- Ir(111), with a quarter layer of O in fcc hollows (2×2), C atom (bonded to 3 H and N; C-N 1.35 Å; one of 2 alike) of intact adsorbed ZrCp(NMe2)3, coverage 0.98 per nm²: r2SCAN ΔSCF on r2SCAN+rVV10 geometries (remark: not checked against measurements) core-level C 1s binding-energy shift (relative to C bonded to 3 H and N in gaseous ZrCp(NMe2)3, after adding the adsorbate-free surface's work function) -0.52 eV, initial-state part of the C 1s shift (relative to C bonded to 3 H and N in gaseous ZrCp(NMe2)3, after adding the adsorbate-free surface's work function) 2.52 eV, final-state (screening) part of the C 1s shift (relative to C bonded to 3 H and N in gaseous ZrCp(NMe2)3, after adding the adsorbate-free surface's work function) -3.04 eV
- amorphous oxide with a metal composition of In:Ga:Zn = 3:2:1, O atom (bonded to 3 In and 1 Zn; 3.00 Å from the defect) at an O vacancy holding one H (charge +1; as H on metal; the missing O was bonded to 2 In and 2 Ga; nearest metals In at 2.0 Å, Ga at 2.3 Å, In at 2.3 Å, Ga at 2.4 Å and In at 2.9 Å): HSE06 on r2SCAN geometries (remark: such values missed their lab check; a learned potential made the glass) quadrupole coupling C_Q of ¹⁷O -2.82 MHz
- glassy Ga$_{2}$O$_{3}$, Ga atom (neighbours O at 1.87, 1.90, 1.91 and 1.94 Å; nearest metal Ga at 2.69 Å; 1.67 Å from the defect) at an O vacancy (charge +1; the missing O was bonded to 2 Ga; nearest metals Ga at 1.7 Å, Ga at 1.9 Å, Ga at 3.0 Å, Ga at 3.5 Å and Ga at 3.6 Å): r2SCAN (remark: not checked against measurements; a learned potential made the glass; this method's Ga and In couplings were 30 to 70% too small in two measured radicals; the isotropic part lacks core polarization; this form is never the stable one in HSE06) isotropic ⁶⁹Ga hyperfine coupling 138 MHz, principal ⁶⁹Ga hyperfine value (smallest in size) 121 MHz, principal ⁶⁹Ga hyperfine value (middle in size) 124 MHz, principal ⁶⁹Ga hyperfine value (largest in size) 168 MHz
- clean (100) surface of TiN, MoOCl4 adsorbed on a full inhibitor layer of aniline (bound by aniline → C6H6N* + ½ H2; 4.5 per nm²), 1.78 nm² of surface per supercell: r2SCAN+rVV10 (remark: its electronic state is in doubt; the adsorbed precursor is ionized, so this holds only at about one per cell) shortest distance from the molecule's Mo to an inhibitor's H 3.09 Å, height of the precursor's Mo above the undisturbed layer's top heavy atom 2.5 Å, net Bader charge of the adsorbed molecule -0.75 e
- one Au adatom on free-standing 1L 1H-MoS$_{2}$ with one substitutional Nb (Nb_Mo): RPBE on r2SCAN+rVV10 geometries (remark: not checked against measurements) barrier to pass through the sheet from where it lands 6.78 eV
- GaAl7N8 (Cm), As on Al's site, an ordered alloy, on the 2a site with 4 N neighbours at a mean 1.90 Å: G₀W₀@r2SCAN + r2SCAN relaxation energies (remark: the host's gap may be too narrow; not converged with the cell's size; not checked against measurements) transition level above valence band (+2/0) 3.38 eV
- chlorine substituted for silicon at the (101) twin boundary in C54-structured TiSi$_{2}$, substituted atom: Si, distance to boundary plane: 2.0 Å, area per solute: 0.80 nm², axis convention: a < b < c: r2SCAN (remark: not checked against measurements) segregation energy from a substitutional site in bulk TiSi2 (negative if bound) 0.35 eV
- gas-phase dissociation Ge2⁺ → Ge⁺ + Ge, parent molecule: digermanium: ωB97M-V//ωB97X-D3(BJ) (remark: not checked against measurements; an atom's spin-orbit lowering may be too small) dissociation energy at 0 K 2.70 eV
- Ru(EtCp)2 adsorbed on bare Co(0001), coverage 0.68 × 10¹⁴ cm⁻², molecular state: r2SCAN+rVV10 (remark: this method missed its lab check) adsorption energy (negative if bound) -1.28 eV
- reaction [PdCl$_{3}$(H$_{2}$O)]⁻ + Cl⁻ ⇌ [PdCl$_{4}$]²⁻ + H$_{2}$O in aqueous solution: r2SCAN-D4/SMD//B3LYP-D4 with 12 explicit outer waters (remark: the same calculation in ωB97M-V/SMD missed its lab check; the method's mean absolute error on like measurements is 1.9 log units) log10 of the binding constant at 25 °C -2.9
- self-trapped holes (a peroxide at charge +2) in amorphous In-Ga-Zn oxide (In:Ga:Zn = 2:3:1), on atoms within a few Å of an O site at the top of the valence band, originally bonded to Zn at 1.90 Å, Zn at 1.92 Å, In at 2.07 Å, Fermi level at the conduction band minimum, against the perfect film: DD-PBE0 (remark: a learned potential made the glass; not checked against measurements, and a related check on crystals missed; a single hole may be bound too weakly; one site in one model) formation energy (charge +1) 2.39 eV
- gaseous Mo(NtBu)2(NH2)2⁻, doublet, anion of: diamidobis(tert-butylimido)molybdenum: ωB97X-D3(BJ) shortest Mo-N distance (center to ligand) 1.763 Å, longest Mo-N distance (center to ligand) 2.045 Å, smallest N-Mo-N angle 86 degrees, largest N-Mo-N angle 116 degrees
- H/Si(100)-(2×1) at 1 ML coverage (one H on each dimerized Si), band of the bend of SiH bonded to three Si (4 modes per cell) at the reacting site before the step Si-H* + HfCp(NMe2)3 → Si-Hf(C5H5)(NMe2)2* + HNMe2, computational cell 1.2 nm² in area: rev-vdW-DF2 (remark: not checked against measurements) infrared intensity (per cell, field normal to the surface) 0.4 km/mol
- bare Ru(0001), C atom (in C2H5; bonded to 3 H and C; one of 2 alike) of the adsorbed product of the step ZnEt* → Zn* + Et* (earlier: ZnEt2 dissociates at its bond to Et), coverage 0.99 per nm²: r2SCAN ΔSCF on r2SCAN+rVV10 geometries (remark: its lab check passed, but had no case like this; the product may have lower forms) core-level C 1s binding energy (from the Fermi level, calibrated to one measured line) 284.65 eV
- glassy InGaZnO$_{4}$, O atom (neighbours Zn at 1.92 Å (which has 4 O), In at 2.08 Å (5 O), In at 2.08 Å (5 O); 3.91 Å from the defect) at an O vacancy (charge 0; the missing O was bonded to 2 In and 2 Zn; nearest metals In at 1.4 Å, Zn at 1.8 Å, In at 2.4 Å, Zn at 2.8 Å and In at 3.8 Å): r2SCAN ΔSCF (remark: not checked against measurements; a learned potential made the glass) core-level O 1s binding-energy shift (relative to its element's mean in the defect-free film) -0.65 eV
- reaction Ni(tmeda)* + O* → Ni(CH3N(CH3)CH2CHN(CH3)CH3)* + OH* on Ni(111), tmeda: tetramethylethylenediamine: harmonic transition-state theory on rev-vdW-DF2 (remark: this method missed its lab check on barriers; a lower minimum lies just before the saddle) log10 of the forward rate constant in s⁻¹ (200 °C, per site at unit coverages) -3.4, log10 of the forward rate constant in s⁻¹ (300 °C, per site at unit coverages) -0.5, log10 of the forward rate constant in s⁻¹ (400 °C, per site at unit coverages) 1.5
- gas-phase reaction Sn(NMe2)4 → SnH(NMe2)3 + MeN=CH2: transition-state theory on ωB97M-V//PBE0-D3(BJ) (remark: not checked against measurements) log10 of the high-pressure rate constant in s⁻¹ (200 °C) -12.0, log10 of the high-pressure rate constant in s⁻¹ (300 °C) -7.4, log10 of the high-pressure rate constant in s⁻¹ (400 °C) -4.2
- stepped 4H-SiC(000-1) surface with bilayer steps, H-terminated except at the reaction site, reaction CH3* + H* → CH4(g) (recombinative desorption) at an atom of a step's edge and the lower terrace's nearest (Si-CH3 and C-H), slab model with a 2.62 nm² lateral cell: HSE06-D3(BJ)//r2SCAN+rVV10 with a ωB97M-V cluster correction (remark: not checked against measurements; a state with two lone dangling bonds may have a lower, spin-polarized form) reaction energy (to the adsorbed products, before desorption) 3.25 eV
- aqueous equilibrium [La(H2O)9]³⁺ + C6H5O7³⁻ ⇌ [La(C6H5O7)(H2O)6] + 3 H2O, ligand, in any protonation state: citrate: ωB97M-V/SMD//B3LYP-D4 with no outer waters (remark: this method missed its lab check; the method's mean absolute error on like measurements is 8.1 log units) log10 of the binding constant at 25 °C 17.1, standard Gibbs energy of reaction at 25 °C -97.5 kJ/mol
- splitting of chemisorbed CH$_{3}$NCH$_{2}$ into adsorbed CH$_{3}$NCH and a hydrogen adatom on Al-terminated RuAl(100): rev-vdW-DF2 (remark: this method missed its lab check) activation barrier from the adsorbed reactant 0.51 eV, energy of the transition state relative to the gas-phase reactant -1.13 eV
- amorphous HfO2 with 6.7 OH per nm², reaction Hf(NEtMe)4 → HfC12H32N4(H)* (in which the surface's O-H bond parts, with what it took from the surface in brackets; Hf(NEtMe)4 = tetrakis(ethylmethylamido)hafnium) at a full inhibitor layer of aniline (bound by aniline + OH* → C6H6N* + H2O; 4.2 per nm²), 1.19 nm² cell, gas at 10 Pa: transition-state theory on ωB97M-V//r2SCAN+rVV10 (remark: not checked against measurements; a surface atom is drawn up, over an unknown barrier; an unconfirmed saddle; crowded by its periodic images; one patch of a glass that a learned potential made; with estimated vibrations) log10 of the rate constant of the reaction from the adsorbed state in s⁻¹ (250 °C) -10.9
- gas-phase dissociative electron attachment e⁻ + Se(OH)(OEt) → Se(OH) + OEt⁻: ωB97M-V//ωB97X-D3(BJ) (remark: not checked against measurements) thermochemical threshold energy at 0 K 0.81 eV
- cubic ruthenium monosilicide (RuSi) (Pm-3m), oxygen trapped by the silicon vacancy, 1 Si in the O coordination shell, counting Si vacancy formation relative to pure Si, O supplied by H$_{2}$O with loss of H$_{2}$: r2SCAN (remark: not checked against measurements) solution energy (without zero-point energy) 3.31 eV, solution energy (with zero-point energy) 3.09 eV
- L10 PtZn, (101) single crystal, transport along [010], fully diffuse surface scattering (p = 0): r2SCAN + a Boltzmann size-effect model (remark: not checked against measurements; its bulk resistivity comes from a calculation that missed its lab check) square-wire resistivity at 295 K (5 nm wide) 35.1 μΩ cm, square-wire resistivity at 295 K (10 nm wide) 19.7 μΩ cm, square-wire resistivity at 295 K (20 nm wide) 11.7 μΩ cm
- L12 Al3Zr (Pm-3m): PBEsol (remark: not checked against measurements) product ρλ of resistivity and mean free path (constant mean free path) 9.48 ×10⁻¹⁶ Ω m²
- R-type MoS$_{2}$ homobilayer with AbA BcB stacking, in-plane lattice strained +4% along both axes, site letters run upward, cations lowercase and anions uppercase: HSE06 on r2SCAN+rVV10 geometries (remark: not checked against measurements) splitting of the top two valence bands at K 65 meV, mean electrostatic potential at the upper layer's atoms minus the lower's -60.4 mV
- H-transfer step from adsorbed CCCHCCHO to the Cu(111) surface, CCCHCCHO* → CCCHCCO* + H*: r2SCAN+rVV10//rev-vdW-DF2 (remark: the same calculation in rev-vdW-DF2 missed its lab check) activation barrier from the adsorbed reactant 0.91 eV
- vapor-phase elimination of atomic F from PHF to give PH: PBE0-D3(BJ)//ωB97X-D3(BJ) (remark: not checked against measurements) bond dissociation energy at 0 K 4.61 eV
- cubic gallium monophosphide (GaP) (F-43m), arsenic on a phosphorus site at an antiphase domain boundary lying on (110), boundary with a lateral offset from the ideal structure, 0 charge state, energy at its bulk site set to zero: PBEsol on rescaled r2SCAN geometries (VASP) (remark: not checked against measurements; the reference site may not be converged) site energy (1.0 Å from the fault's middle, beside 1 P and 3 Ga) 0.026 eV, site energy (2.9 Å from the fault's middle, beside 4 Ga) 0.032 eV, site energy (4.8 Å from the fault's middle, beside 4 Ga) -0.008 eV
- hexagonal LaPtIn (P-62m), cell and coordinates from the r²SCAN meta-GGA: LAK ballistic conductance per area (across the (0001) plane) 0.490 ×10¹⁵ S/m², ballistic conductance per area (across the (10-10) plane) 0.329 ×10¹⁵ S/m², ballistic conductance per area (across the (11-20) plane) 0.328 ×10¹⁵ S/m², ballistic conductance per area (across the (10-11) plane) 0.463 ×10¹⁵ S/m²
- reaction Ni(CO)4(g) + SiH3N(CH3)2(g) → NiSi(s) + CH3NCH2(g) + 4 CO(g) + 2 H2(g): CCSD(T) with measured sublimation enthalpies and rev-vdW-DF2's formation energy of the solid reaction enthalpy at 298 K 1.92 eV
- monoclinic P21/c Hf$_{0.5}$Zr$_{0.5}$O$_{2}$ with 3.12% cation-site Mg doping and 1.56% of O sites vacant for charge compensation, film constrained in plane to the (111) net of the polar phase, biaxially strained by +1%, own lowest-energy orientation, alloy modeled by one Zr$_{16}$Hf$_{15}$MgO$_{63}$ SQS: HSE06 on r2SCAN+rVV10 geometries (remark: not checked against measurements) highest filled level relative to the polar Pca21 film's (aligned at the anions) -0.15 eV, lowest empty level relative to the polar Pca21 film's (aligned at the anions) -0.09 eV